Computed values

[r2SCAN+rVV10] Be2Zn3S3Te2 (No. 160): formation energy per atom = -0.7 eV per atom
[PET-OMat-S (machine-learned potential)] RuCo3Si8 (No. 65) (remark: without LO-TO splitting): highest-frequency Γ mode without LO–TO splitting = 346 cm-1
[LDA] Ti5MoRh4 (No. 123): electronic density of states near the Fermi level (within about 0.2 eV) = 0.909 states/eV per atom
[GAM] Ca2Zr2S3O3 (No. 42): conduction-band effective mass = 0.53 m0
[PBEsol] CoPdB2 (No. 14), -2% uniaxial strain along [010]: atomic volume = 9 Å³ per atom
[PBEsol] Ta5Mn (Cmmm): atomic volume = 16 Å³ per atom
[r2SCAN] Ba4Sr3MgGe4 (Pm), +0.75% biaxial strain in the (001) plane: atomic volume = 35 Å³ per atom
[HSE06] RbScGaF7 (Amm2), -1.2% uniaxial strain along [001]: calculated direct gap Eg,dir = 7.243 eV, E(ε) − E(0) = 0.909 meV atom⁻¹, axial stress under uniaxial loading (tensile positive) = -1.047 GPa